Relaxed structures from a DFT study of the etch step (*N)2(*NH)SiH + HF(g) + NH3(g) → (*N)2(*NH)SiF + H2(g) + NH3(g) (HF replacing H, with NH3 as the proton's relay) on β-Si3N4(0001) with 6.0 Si-H and 6.0 NH per nm²

They can include metastable forms, forms that only their symmetry keeps from distorting, and reference structures, such as a clean host or a free molecule. Many lattices were held, and may come from another functional. Learned potentials proposed many of the starting structures, and made any amorphous part.

A slab (1 F, 40 H, 61 N and 45 Si atoms), relaxed in r2SCAN+rVV10 with the first 60 atoms held:
147
Lattice="13.1581 0 0 -6.5791 11.3953 0 0 0 30" pbc="T T F"
H 10.907 0.976 6
H 6.859 1.361 6
H 1.971 1.461 6
H 4.328 4.775 6
H 0.28 5.159 6
H 8.55 5.26 6
H -2.251 8.573 6
H 6.859 8.958 6
H 1.971 9.058 6
H 4.546 1.866 6.36
H -0.657 2.727 6.36
H 9.269 3.005 6.359
H -2.033 5.664 6.36
H 5.922 6.525 6.36
H 2.689 6.803 6.359
H 4.546 9.463 6.36
H -0.657 10.323 6.36
H -3.89 10.602 6.359
N 8.772 0 7.197
Si 10.487 0.212 7.197
Si 7.731 1.379 7.197
Si 1.52 2.207 7.197
N -0.203 2.392 7.197
N 4.609 2.426 7.197
N 8.752 2.779 7.197
N 2.193 3.798 7.197
Si 3.908 4.011 7.197
Si 1.152 5.177 7.197
Si 8.099 6.006 7.197
N -1.97 6.225 7.197
N 6.376 6.191 7.197
N 2.173 6.577 7.197
N -4.386 7.597 7.197
Si -2.672 7.809 7.197
Si 7.731 8.975 7.197
Si 1.52 9.804 7.197
N -0.203 9.989 7.197
N 4.609 10.023 7.197
N -4.406 10.375 7.197
N 4.386 0 8.649
N 10.985 1.02 8.649
N 1.97 1.372 8.649
N 6.783 1.406 8.649
Si 5.059 1.591 8.649
Si -1.152 2.42 8.649
Si 9.251 3.586 8.649
N -2.193 3.799 8.649
N 4.406 4.818 8.649
N 0.203 5.205 8.649
N 8.549 5.171 8.649
Si -1.52 5.389 8.649
Si 5.427 6.218 8.649
Si 2.672 7.384 8.649
N 4.386 7.597 8.649
N -2.173 8.617 8.649
N 1.97 8.969 8.649
N 6.782 9.003 8.649
Si 5.059 9.188 8.649
Si -1.152 10.017 8.649
Si -3.908 11.183 8.649
N 8.772 0.001 10.111
Si 10.489 0.2 10.092
Si 7.741 1.389 10.095
Si 1.508 2.211 10.092
N -0.216 2.389 10.095
N 4.616 2.412 10.105
N 8.76 2.792 10.102
N 2.193 3.798 10.114
Si 3.91 4 10.094
Si 1.16 5.186 10.094
Si 8.089 6.009 10.095
N -1.96 6.213 10.101
N 6.361 6.191 10.102
N 2.182 6.59 10.103
N -4.385 7.597 10.11
Si -2.667 7.797 10.096
Si 7.741 8.982 10.093
Si 1.508 9.81 10.093
N -0.219 9.991 10.104
N 4.617 10.009 10.102
N -4.397 10.39 10.104
N 10.975 1.014 11.532
N 1.969 1.387 11.537
N 6.798 1.397 11.541
N 4.381 4.821 11.534
N 0.215 5.194 11.535
N 8.557 5.187 11.534
N -2.188 8.609 11.54
N 1.981 8.99 11.532
N 6.795 8.989 11.533
Si 5.082 1.59 11.569
Si -1.165 2.407 11.553
Si 9.246 3.603 11.568
Si -1.506 5.388 11.568
Si 5.418 6.205 11.566
Si 2.666 7.405 11.563
Si 5.08 9.188 11.565
Si -1.162 9.997 11.569
Si -3.916 11.197 11.57
N 4.387 -0.001 11.683
N -2.19 3.798 11.651
N 4.387 7.6 11.676
N -0.158 2.394 12.947
N 6.432 6.169 12.948
Si 10.48 0.252 13.006
Si 7.718 1.366 13.012
Si 1.547 2.209 12.996
N 4.597 2.49 12.951
N 8.729 2.744 12.96
Si 3.895 4.052 13.007
Si 1.123 5.164 13.005
Si 8.138 5.989 13.013
N -1.985 6.264 12.961
N 2.13 6.548 12.951
Si -2.676 7.828 13.012
Si 7.707 8.94 13.005
Si 1.561 9.8 13.004
N -0.143 9.964 12.952
N 4.606 10.085 12.952
N -4.46 10.342 12.957
N 8.777 0.004 13.162
N 2.188 3.806 13.173
N -4.384 7.594 13.158
H -0.602 2.936 13.682
H 4.575 1.94 13.801
H 9.282 2.973 13.784
H -2.098 5.665 13.777
H 5.973 6.483 13.795
H 2.644 6.778 13.792
H 4.513 9.51 13.78
H -0.596 10.303 13.792
H -3.907 10.534 13.783
H 10.958 1.028 14.173
H 1.979 1.408 14.169
H 6.796 1.375 14.171
H 4.368 4.832 14.173
H 0.214 5.179 14.172
H 8.566 5.192 14.177
H -2.208 8.625 14.169
H 2.01 8.998 14.165
H 6.788 8.957 14.167
F 10.902 3.887 15.007
H -1.531 3.4 15.503
H -0.365 1.689 15.657
H 0.515 3.043 15.917
N -0.383 2.603 16.102
H -0.455 2.465 17.104

A slab (1 F, 40 H, 61 N and 45 Si atoms), relaxed in r2SCAN+rVV10 with the first 60 atoms held:
147
Lattice="13.1581 0 0 -6.5791 11.3953 0 0 0 30" pbc="T T F"
H 10.907 0.976 6
H 6.859 1.361 6
H 1.971 1.461 6
H 4.328 4.775 6
H 0.28 5.159 6
H 8.55 5.26 6
H -2.251 8.573 6
H 6.859 8.958 6
H 1.971 9.058 6
H 4.546 1.866 6.36
H -0.657 2.727 6.36
H 9.269 3.005 6.359
H -2.033 5.664 6.36
H 5.922 6.525 6.36
H 2.689 6.803 6.359
H 4.546 9.463 6.36
H -0.657 10.323 6.36
H -3.89 10.602 6.359
N 8.772 0 7.197
Si 10.487 0.212 7.197
Si 7.731 1.379 7.197
Si 1.52 2.207 7.197
N -0.203 2.392 7.197
N 4.609 2.426 7.197
N 8.752 2.779 7.197
N 2.193 3.798 7.197
Si 3.908 4.011 7.197
Si 1.152 5.177 7.197
Si 8.099 6.006 7.197
N -1.97 6.225 7.197
N 6.376 6.191 7.197
N 2.173 6.577 7.197
N -4.386 7.597 7.197
Si -2.672 7.809 7.197
Si 7.731 8.975 7.197
Si 1.52 9.804 7.197
N -0.203 9.989 7.197
N 4.609 10.023 7.197
N -4.406 10.375 7.197
N 4.386 0 8.649
N 10.985 1.02 8.649
N 1.97 1.372 8.649
N 6.783 1.406 8.649
Si 5.059 1.591 8.649
Si -1.152 2.42 8.649
Si 9.251 3.586 8.649
N -2.193 3.799 8.649
N 4.406 4.818 8.649
N 0.203 5.205 8.649
N 8.549 5.171 8.649
Si -1.52 5.389 8.649
Si 5.427 6.218 8.649
Si 2.672 7.384 8.649
N 4.386 7.597 8.649
N -2.173 8.617 8.649
N 1.97 8.969 8.649
N 6.782 9.003 8.649
Si 5.059 9.188 8.649
Si -1.152 10.017 8.649
Si -3.908 11.183 8.649
Si 10.485 0.2 10.09
Si 7.739 1.381 10.091
Si 1.511 2.199 10.126
N -0.218 2.389 10.091
N 4.621 2.415 10.109
N 8.758 2.786 10.1
N 2.196 3.793 10.105
Si 3.904 4.001 10.082
Si 1.164 5.174 10.09
Si 8.095 6.012 10.091
N -1.954 6.209 10.109
N 6.369 6.197 10.096
N 2.177 6.588 10.099
N -4.378 7.597 10.111
Si -2.661 7.797 10.096
Si 7.748 8.987 10.09
Si 1.504 9.801 10.095
N -0.222 9.992 10.106
N 4.617 10.01 10.102
N -4.398 10.394 10.108
N 2.189 11.388 10.112
N 10.953 1.018 11.527
N 6.799 1.376 11.542
N 4.361 4.868 11.497
N 0.226 5.158 11.535
N 8.563 5.178 11.528
N -2.188 8.617 11.537
N 1.976 8.972 11.535
N 6.794 8.966 11.526
N 1.968 1.412 11.577
Si 5.079 1.593 11.578
Si -1.145 2.39 11.553
Si 9.254 3.594 11.559
Si -1.489 5.374 11.569
Si 5.422 6.221 11.55
Si 2.665 7.384 11.565
Si 5.084 9.189 11.562
Si -1.171 10.014 11.568
Si -3.938 11.232 11.577
N 4.376 0.011 11.686
N -2.186 3.787 11.676
N 4.387 7.605 11.683
N -0.145 2.322 12.923
N 8.701 2.734 12.949
N 6.435 6.146 12.942
N 2.13 6.504 12.942
N -4.466 10.319 12.945
Si 10.499 0.245 13.002
Si 7.74 1.315 12.99
N 4.768 2.57 12.987
Si 3.908 4.071 12.953
Si 1.148 5.089 13.001
Si 8.145 5.984 12.998
N -1.962 6.281 12.951
Si -2.675 7.839 13.004
Si 7.705 8.929 12.996
Si 1.559 9.777 13.004
N -0.144 9.976 12.951
N 4.63 10.086 12.953
Si 1.549 2.133 13.231
N 2.245 3.756 13.176
N 8.778 7.581 13.157
N 2.216 11.369 13.164
H 5.678 2.783 13.394
H 2.651 1.213 13.787
H -0.64 2.556 13.775
H 9.262 2.927 13.771
H -1.989 5.73 13.801
H 5.993 6.533 13.767
H 2.627 6.754 13.789
H 4.584 9.529 13.797
H -0.596 10.322 13.788
H -3.963 10.559 13.789
H 4.406 4.841 14.13
H 10.948 1.035 14.17
H 6.832 1.346 14.171
H 0.241 5.104 14.17
H 8.577 5.179 14.165
H -2.209 8.621 14.174
H 6.787 8.926 14.16
H 1.995 8.972 14.169
H 3.326 1.737 14.814
F 1.129 2.196 14.958
H 3.04 3.191 15.503
N 3.553 2.325 15.696
H 4.552 2.485 15.787
H 3.14 1.88 16.511

A slab (1 F, 40 H, 61 N and 45 Si atoms), relaxed in r2SCAN+rVV10 with the first 60 atoms held:
147
Lattice="13.1581 0 0 -6.5791 11.3953 0 0 0 30" pbc="T T F"
H 10.907 0.976 6
H 6.859 1.361 6
H 1.971 1.461 6
H 4.328 4.775 6
H 0.28 5.159 6
H 8.55 5.26 6
H -2.251 8.573 6
H 6.859 8.958 6
H 1.971 9.058 6
H 4.546 1.866 6.36
H -0.657 2.727 6.36
H 9.269 3.005 6.359
H -2.033 5.664 6.36
H 5.922 6.525 6.36
H 2.689 6.803 6.359
H 4.546 9.463 6.36
H -0.657 10.323 6.36
H -3.89 10.602 6.359
N 8.772 0 7.197
Si 10.487 0.212 7.197
Si 7.731 1.379 7.197
Si 1.52 2.207 7.197
N -0.203 2.392 7.197
N 4.609 2.426 7.197
N 8.752 2.779 7.197
N 2.193 3.798 7.197
Si 3.908 4.011 7.197
Si 1.152 5.177 7.197
Si 8.099 6.006 7.197
N -1.97 6.225 7.197
N 6.376 6.191 7.197
N 2.173 6.577 7.197
N -4.386 7.597 7.197
Si -2.672 7.809 7.197
Si 7.731 8.975 7.197
Si 1.52 9.804 7.197
N -0.203 9.989 7.197
N 4.609 10.023 7.197
N -4.406 10.375 7.197
N 4.386 0 8.649
N 10.985 1.02 8.649
N 1.97 1.372 8.649
N 6.783 1.406 8.649
Si 5.059 1.591 8.649
Si -1.152 2.42 8.649
Si 9.251 3.586 8.649
N -2.193 3.799 8.649
N 4.406 4.818 8.649
N 0.203 5.205 8.649
N 8.549 5.171 8.649
Si -1.52 5.389 8.649
Si 5.427 6.218 8.649
Si 2.672 7.384 8.649
N 4.386 7.597 8.649
N -2.173 8.617 8.649
N 1.97 8.969 8.649
N 6.782 9.003 8.649
Si 5.059 9.188 8.649
Si -1.152 10.017 8.649
Si -3.908 11.183 8.649
N 8.772 0 10.108
Si 10.487 0.201 10.093
Si 7.739 1.385 10.094
Si 1.511 2.211 10.093
N -0.217 2.39 10.103
N 4.616 2.414 10.104
N 8.76 2.791 10.102
N 2.192 3.798 10.111
Si 3.91 4 10.092
Si 1.161 5.186 10.093
Si 8.089 6.011 10.093
N -1.963 6.212 10.102
N 6.361 6.191 10.102
N 2.18 6.591 10.103
N -4.385 7.598 10.108
Si -2.669 7.799 10.094
Si 7.739 8.983 10.093
Si 1.507 9.809 10.093
N -0.219 9.989 10.101
N 4.617 10.01 10.102
N -4.401 10.392 10.105
N 10.962 1.021 11.532
N 1.985 1.396 11.544
N 6.794 1.386 11.533
N 4.374 4.831 11.526
N 0.213 5.187 11.533
N 8.559 5.188 11.532
N -2.194 8.619 11.532
N 1.978 8.989 11.533
N 6.791 8.975 11.53
Si 5.079 1.594 11.574
Si -1.166 2.404 11.562
Si 9.241 3.601 11.566
Si -1.504 5.39 11.565
Si 5.416 6.207 11.564
Si 2.663 7.405 11.566
Si 5.078 9.189 11.567
Si -1.162 10.006 11.567
Si -3.911 11.196 11.572
N 4.387 0.003 11.669
N -2.193 3.799 11.678
N 4.385 7.6 11.68
N -0.147 2.367 12.948
N 4.613 2.499 12.948
N -1.978 6.288 12.947
N 4.608 10.091 12.95
N -4.457 10.333 12.946
Si 10.473 0.254 13.006
Si 7.699 1.35 13.009
Si 1.547 2.233 12.977
N 8.702 2.742 12.95
Si 3.905 4.049 12.996
Si 1.121 5.16 13.005
Si 8.137 5.995 13.004
N 6.431 6.159 12.95
N 2.118 6.549 12.952
Si -2.685 7.852 13.006
Si 7.703 8.947 13.003
Si 1.555 9.797 13.006
N -0.149 9.968 12.952
N 8.772 0.001 13.158
N 2.193 3.807 13.16
N 8.77 7.594 13.154
H -0.598 2.711 13.788
H 9.206 2.978 13.796
H -2.038 5.73 13.79
H 5.98 6.513 13.785
H 2.626 6.783 13.796
H 4.557 9.535 13.794
H -0.601 10.333 13.783
H -4.064 10.671 13.816
H 4.656 2.023 13.85
H 10.946 1.042 14.166
H 6.785 1.368 14.17
H 4.362 4.845 14.159
H 0.207 5.167 14.168
H 8.582 5.195 14.167
H -2.206 8.62 14.172
H 2.008 8.995 14.166
H 6.788 8.964 14.166
F 2 1.405 14.277
H -2.215 10.594 15.41
H -2.149 11.339 15.382
H 3.365 2.482 15.917
N 4.371 2.388 16.018
H 4.756 3.326 16.071
H 4.54 1.948 16.916

A slab (1 F, 40 H, 61 N and 45 Si atoms), relaxed in r2SCAN+rVV10 with the first 60 atoms held:
147
Lattice="13.1581 0 0 -6.5791 11.3953 0 0 0 30" pbc="T T F"
H 10.907 0.976 6
H 6.859 1.361 6
H 1.971 1.461 6
H 4.328 4.775 6
H 0.28 5.159 6
H 8.55 5.26 6
H -2.251 8.573 6
H 6.859 8.958 6
H 1.971 9.058 6
H 4.546 1.866 6.36
H -0.657 2.727 6.36
H 9.269 3.005 6.359
H -2.033 5.664 6.36
H 5.922 6.525 6.36
H 2.689 6.803 6.359
H 4.546 9.463 6.36
H -0.657 10.323 6.36
H -3.89 10.602 6.359
N 8.772 0 7.197
Si 10.487 0.212 7.197
Si 7.731 1.379 7.197
Si 1.52 2.207 7.197
N -0.203 2.392 7.197
N 4.609 2.426 7.197
N 8.752 2.779 7.197
N 2.193 3.798 7.197
Si 3.908 4.011 7.197
Si 1.152 5.177 7.197
Si 8.099 6.006 7.197
N -1.97 6.225 7.197
N 6.376 6.191 7.197
N 2.173 6.577 7.197
N -4.386 7.597 7.197
Si -2.672 7.809 7.197
Si 7.731 8.975 7.197
Si 1.52 9.804 7.197
N -0.203 9.989 7.197
N 4.609 10.023 7.197
N -4.406 10.375 7.197
N 4.386 0 8.649
N 10.985 1.02 8.649
N 1.97 1.372 8.649
N 6.783 1.406 8.649
Si 5.059 1.591 8.649
Si -1.152 2.42 8.649
Si 9.251 3.586 8.649
N -2.193 3.799 8.649
N 4.406 4.818 8.649
N 0.203 5.205 8.649
N 8.549 5.171 8.649
Si -1.52 5.389 8.649
Si 5.427 6.218 8.649
Si 2.672 7.384 8.649
N 4.386 7.597 8.649
N -2.173 8.617 8.649
N 1.97 8.969 8.649
N 6.782 9.003 8.649
Si 5.059 9.188 8.649
Si -1.152 10.017 8.649
Si -3.908 11.183 8.649
N 8.772 -0.001 10.11
Si 10.488 0.2 10.093
Si 7.738 1.385 10.095
Si 1.508 2.211 10.093
N -0.219 2.392 10.102
N 4.617 2.412 10.102
N 8.761 2.791 10.102
N 2.194 3.797 10.112
Si 3.912 3.997 10.095
Si 1.163 5.184 10.093
Si 8.088 6.01 10.094
N -1.963 6.211 10.103
N 6.36 6.193 10.105
N 2.183 6.59 10.104
N -4.386 7.598 10.115
Si -2.668 7.799 10.094
Si 7.74 8.985 10.092
Si 1.507 9.807 10.095
N -0.218 9.987 10.101
N 4.618 10.009 10.104
N -4.401 10.389 10.096
N 10.966 1.016 11.534
N 1.969 1.383 11.533
N 6.793 1.391 11.534
N 4.389 4.81 11.54
N 0.216 5.184 11.532
N 8.564 5.191 11.534
N -2.187 8.612 11.535
N 1.971 8.987 11.54
N 6.797 9 11.539
Si 5.076 1.587 11.568
Si -1.162 2.402 11.565
Si 9.244 3.601 11.566
Si -1.499 5.384 11.563
Si 5.415 6.2 11.569
Si 2.66 7.404 11.569
Si 5.077 9.189 11.57
Si -1.16 10.005 11.567
Si -3.911 11.2 11.555
N -2.191 3.796 11.676
N 4.386 7.598 11.683
N -2.195 11.393 11.651
N 8.704 2.742 12.948
N 6.438 6.169 12.95
Si 10.467 0.251 13.006
Si 7.696 1.354 13.013
Si 1.557 2.196 13.004
N -0.149 2.365 12.951
N 4.59 2.464 12.958
Si 3.903 4.029 13.012
Si 1.127 5.145 13.004
Si 8.142 5.996 13.006
N -1.969 6.279 12.951
N 2.121 6.539 12.952
Si -2.667 7.84 13.007
Si 7.722 8.95 12.998
Si 1.538 9.8 13.012
N -0.162 9.982 12.961
N 4.604 10.087 12.957
N -4.421 10.334 12.952
N 8.767 0 13.16
N 2.194 3.795 13.161
N -4.376 7.596 13.17
H -3.711 10.424 13.673
H 4.509 1.87 13.781
H -0.6 2.725 13.784
H 9.203 2.985 13.795
H -2.007 5.723 13.796
H 5.971 6.453 13.802
H 2.629 6.773 13.797
H 4.481 9.507 13.778
H -0.625 10.378 13.777
H 10.942 1.039 14.167
H 1.99 1.399 14.172
H 6.79 1.382 14.175
H 4.373 4.823 14.171
H 0.21 5.158 14.167
H 8.58 5.194 14.171
H -2.2 8.622 14.174
H 1.994 8.995 14.169
H 6.81 8.978 14.17
F 4.473 0.033 14.992
H -4.98 11.012 15.514
H -2.926 11.127 15.493
H -4.309 9.641 16.105
N -4.23 10.654 16.101
H -4.385 10.982 17.047

A slab (1 F, 40 H, 61 N and 45 Si atoms), relaxed in r2SCAN+rVV10 with the first 60 atoms held:
147
Lattice="13.1581 0 0 -6.5791 11.3953 0 0 0 30" pbc="T T F"
H 10.907 0.976 6
H 6.859 1.361 6
H 1.971 1.461 6
H 4.328 4.775 6
H 0.28 5.159 6
H 8.55 5.26 6
H -2.251 8.573 6
H 6.859 8.958 6
H 1.971 9.058 6
H 4.546 1.866 6.36
H -0.657 2.727 6.36
H 9.269 3.005 6.359
H -2.033 5.664 6.36
H 5.922 6.525 6.36
H 2.689 6.803 6.359
H 4.546 9.463 6.36
H -0.657 10.323 6.36
H -3.89 10.602 6.359
N 8.772 0 7.197
Si 10.487 0.212 7.197
Si 7.731 1.379 7.197
Si 1.52 2.207 7.197
N -0.203 2.392 7.197
N 4.609 2.426 7.197
N 8.752 2.779 7.197
N 2.193 3.798 7.197
Si 3.908 4.011 7.197
Si 1.152 5.177 7.197
Si 8.099 6.006 7.197
N -1.97 6.225 7.197
N 6.376 6.191 7.197
N 2.173 6.577 7.197
N -4.386 7.597 7.197
Si -2.672 7.809 7.197
Si 7.731 8.975 7.197
Si 1.52 9.804 7.197
N -0.203 9.989 7.197
N 4.609 10.023 7.197
N -4.406 10.375 7.197
N 4.386 0 8.649
N 10.985 1.02 8.649
N 1.97 1.372 8.649
N 6.783 1.406 8.649
Si 5.059 1.591 8.649
Si -1.152 2.42 8.649
Si 9.251 3.586 8.649
N -2.193 3.799 8.649
N 4.406 4.818 8.649
N 0.203 5.205 8.649
N 8.549 5.171 8.649
Si -1.52 5.389 8.649
Si 5.427 6.218 8.649
Si 2.672 7.384 8.649
N 4.386 7.597 8.649
N -2.173 8.617 8.649
N 1.97 8.969 8.649
N 6.782 9.003 8.649
Si 5.059 9.188 8.649
Si -1.152 10.017 8.649
Si -3.908 11.183 8.649
N 8.772 0.001 10.111
Si 10.489 0.2 10.092
Si 7.738 1.386 10.094
Si 1.51 2.211 10.091
N -0.218 2.391 10.102
N 4.616 2.413 10.102
N 8.763 2.789 10.103
N 2.193 3.799 10.109
Si 3.91 3.999 10.094
Si 1.161 5.184 10.093
Si 8.089 6.01 10.093
N -1.964 6.211 10.102
N 6.361 6.192 10.103
N 2.182 6.591 10.104
N -4.386 7.597 10.108
Si -2.67 7.799 10.095
Si 7.741 8.983 10.092
Si 1.508 9.809 10.093
N -0.219 9.99 10.104
N 4.617 10.01 10.103
N -4.4 10.39 10.102
N 10.97 1.016 11.533
N 1.978 1.39 11.529
N 6.79 1.388 11.533
N 4.386 4.82 11.533
N 0.213 5.186 11.532
N 8.565 5.187 11.53
N -2.196 8.617 11.533
N 1.981 8.991 11.535
N 6.792 8.98 11.53
Si 5.072 1.588 11.568
Si -1.158 2.402 11.567
Si 9.245 3.6 11.566
Si -1.503 5.389 11.566
Si 5.419 6.204 11.568
Si 2.663 7.404 11.567
Si 5.081 9.188 11.567
Si -1.167 10.003 11.567
Si -3.921 11.195 11.574
N 4.381 0 11.674
N -2.189 3.795 11.683
N 4.386 7.6 11.687
N 8.702 2.737 12.948
N 6.438 6.156 12.949
Si 10.464 0.255 13.001
Si 7.695 1.349 13.008
Si 1.572 2.206 12.998
N -0.143 2.353 12.96
N 4.594 2.485 12.953
Si 3.899 4.051 13.006
Si 1.123 5.157 13.002
Si 8.145 5.994 13.004
N -1.972 6.288 12.95
N 2.116 6.551 12.953
Si -2.677 7.852 13.013
Si 7.712 8.942 13
Si 1.546 9.793 13.007
N -0.155 9.962 12.955
N 4.617 10.094 12.961
N -4.469 10.344 12.956
N 2.193 3.81 13.151
N -4.381 7.593 13.152
N 2.187 11.392 13.157
H 4.501 1.914 13.786
H -0.575 2.803 13.76
H 9.189 2.989 13.799
H -2.012 5.736 13.799
H 5.979 6.456 13.799
H 2.63 6.777 13.796
H 4.448 9.498 13.763
H -0.623 10.255 13.805
H -3.962 10.552 13.818
H 10.934 1.044 14.165
H 2.031 1.416 14.155
H 6.785 1.37 14.172
H 4.367 4.84 14.167
H 0.205 5.16 14.164
H 8.588 5.191 14.165
H -2.207 8.631 14.173
H 6.783 8.938 14.155
H 2.002 8.996 14.168
H -6.505 11.34 14.738
F -3.757 10.801 15.724
N -6.226 11.328 15.717
H -4.738 11.018 15.772
H 0.126 0.842 16.106
H 6.354 10.641 16.188

A slab (1 F, 40 H, 61 N and 45 Si atoms), relaxed in r2SCAN+rVV10 with the first 60 atoms held:
147
Lattice="13.1581 0 0 -6.5791 11.3953 0 0 0 30" pbc="T T F"
H 10.907 0.976 6
H 6.859 1.361 6
H 1.971 1.461 6
H 4.328 4.775 6
H 0.28 5.159 6
H 8.55 5.26 6
H -2.251 8.573 6
H 6.859 8.958 6
H 1.971 9.058 6
H 4.546 1.866 6.36
H -0.657 2.727 6.36
H 9.269 3.005 6.359
H -2.033 5.664 6.36
H 5.922 6.525 6.36
H 2.689 6.803 6.359
H 4.546 9.463 6.36
H -0.657 10.323 6.36
H -3.89 10.602 6.359
N 8.772 0 7.197
Si 10.487 0.212 7.197
Si 7.731 1.379 7.197
Si 1.52 2.207 7.197
N -0.203 2.392 7.197
N 4.609 2.426 7.197
N 8.752 2.779 7.197
N 2.193 3.798 7.197
Si 3.908 4.011 7.197
Si 1.152 5.177 7.197
Si 8.099 6.006 7.197
N -1.97 6.225 7.197
N 6.376 6.191 7.197
N 2.173 6.577 7.197
N -4.386 7.597 7.197
Si -2.672 7.809 7.197
Si 7.731 8.975 7.197
Si 1.52 9.804 7.197
N -0.203 9.989 7.197
N 4.609 10.023 7.197
N -4.406 10.375 7.197
N 4.386 0 8.649
N 10.985 1.02 8.649
N 1.97 1.372 8.649
N 6.783 1.406 8.649
Si 5.059 1.591 8.649
Si -1.152 2.42 8.649
Si 9.251 3.586 8.649
N -2.193 3.799 8.649
N 4.406 4.818 8.649
N 0.203 5.205 8.649
N 8.549 5.171 8.649
Si -1.52 5.389 8.649
Si 5.427 6.218 8.649
Si 2.672 7.384 8.649
N 4.386 7.597 8.649
N -2.173 8.617 8.649
N 1.97 8.969 8.649
N 6.782 9.003 8.649
Si 5.059 9.188 8.649
Si -1.152 10.017 8.649
Si -3.908 11.183 8.649
N 8.772 -0.001 10.11
Si 10.487 0.201 10.093
Si 7.738 1.385 10.095
Si 1.508 2.211 10.092
N -0.218 2.393 10.102
N 4.618 2.412 10.102
N 8.76 2.791 10.102
N 2.194 3.798 10.124
Si 3.913 3.996 10.093
Si 1.162 5.185 10.093
Si 8.088 6.011 10.093
N -1.959 6.213 10.103
N 6.36 6.19 10.104
N 2.181 6.59 10.103
N -4.385 7.597 10.109
Si -2.668 7.799 10.094
Si 7.74 8.983 10.094
Si 1.508 9.808 10.094
N -0.218 9.988 10.101
N 4.617 10.01 10.103
N -4.4 10.39 10.102
N 10.963 1.022 11.531
N 1.984 1.392 11.529
N 6.793 1.389 11.533
N 4.379 4.82 11.533
N 0.216 5.179 11.533
N 8.562 5.191 11.532
N -2.191 8.617 11.533
N 1.976 8.986 11.535
N 6.794 8.984 11.534
Si 5.077 1.59 11.573
Si -1.166 2.407 11.563
Si 9.241 3.603 11.565
Si -1.504 5.389 11.567
Si 5.416 6.205 11.568
Si 2.664 7.403 11.567
Si 5.079 9.189 11.568
Si -1.16 10.004 11.566
Si -3.91 11.197 11.565
N -2.194 3.8 11.675
N 4.386 7.598 11.68
N -2.192 11.394 11.668
N -0.147 2.374 12.943
N 8.702 2.745 12.949
N 6.434 6.161 12.95
N 2.124 6.536 12.949
Si 10.475 0.255 13.006
Si 7.701 1.353 13.008
Si 1.551 2.174 13.004
N 4.594 2.473 12.954
Si 3.925 4.036 13.005
Si 1.114 5.158 13.007
Si 8.14 5.997 13.006
N -1.97 6.29 12.951
Si -2.679 7.851 13.008
Si 7.706 8.949 13.007
Si 1.556 9.798 13.008
N -0.148 9.972 12.953
N 4.606 10.09 12.95
N -4.455 10.342 12.951
N 8.773 0.002 13.157
N 2.195 3.794 13.235
N -4.384 7.598 13.156
H 4.524 1.922 13.822
H -0.605 2.664 13.799
H 9.2 2.988 13.797
H -2.011 5.737 13.799
H 5.977 6.474 13.798
H 2.623 6.774 13.798
H 4.564 9.538 13.798
H -0.596 10.358 13.777
H -3.942 10.585 13.791
H 10.949 1.041 14.165
H 1.973 1.373 14.164
H 6.789 1.371 14.169
H 4.381 4.831 14.165
H 0.203 5.169 14.17
H 8.585 5.196 14.167
H -2.208 8.636 14.17
H 2.004 8.994 14.167
H 6.789 8.965 14.168
H 2.226 3.742 14.925
N 4.294 1.349 15.768
F 2.271 3.665 15.891
H 3.596 2.043 16.032
H 4.012 0.474 16.199
H 5.163 1.622 16.215
